Within RPBE ΔSCF on r²SCAN+rVV10 geometries, a surface Rh atom (bonded to 9 Rh, and to O of the adsorbate; 0.1 Å above the adsorbate-free surface's top heavy atom; one of 2 alike) beside intact adsorbed acetylacetone (enol) on clean Rh(111) (coverage 1.01 × 10¹⁴ cm⁻²) (remark: its lab check passed, but had no case like this) is found to have a core-level Rh 3d5/2 binding energy (from the Fermi level, calibrated to one measured line) of 306.85 eV and a core-level Rh 3d5/2 binding-energy shift (relative to the substrate's own line) of -0.37 eV.